Calculated properties

Task: estimate the DFT-PBEsol result for In3GaSb2P2 in Cmm2 (at 3 GPa).
Answer: length of lattice vector a 8.418 Å, b lattice parameter 8.506 Å, lattice parameter c 6.013 Å, ρ 5.551 g/cm3 and ⟨d_NN⟩ 2.499 Å